[DFT-r2SCAN] Sc2WO6 (P2/c): ρ = 6.27 g/cc, ΔE vs. competing phases = 6 meV atom⁻¹, cohesive energy of the solid = 6.88 eV per atom